Calculated properties

formula & system & functional & remark & vertical transition level relative to the a-Al2O3 valence band maximum, q = -1 → -2 [eV] & E_rel (q: -1 → -2, after the vertical transition) [eV] & 1D configuration coordinate offset ΔQ, charge states -1/-2 [amu^½ Å] \\
\hline
interstitial oxygen near the interface between amorphous Al2O3 and the underlying amorphous SiO2 & host a-SiO2, depth from interface 1: 5.5 Å, bonded neighbors: 2 Si at q = +1, 2 Si at q = -2 & HSE06 hybrid DFT & one site in one model; a metastable level; includes a wider rearrangement of the stack; the defect moves or rebonds away from this site; not converged with the cell's size; its depth differs with its charge; this method missed its lab check; includes rebonding & 2.80 & 1.91 & 8.5 \\